Simulation summary

According to DFT (PBEsol), chemical (antisite) disorder in Al$_{3}$Zr [I4/mmm] (D0_23 structure, long-range order parameter S = 0.90 (1 = ordered, 0 = random)) has a minimum Zr–Zr nearest-neighbor distance of 2.90 Å, a minimum Zr–Al nearest-neighbor distance of 2.74 Å and a minimum Al–Al nearest-neighbor distance of 2.72 Å.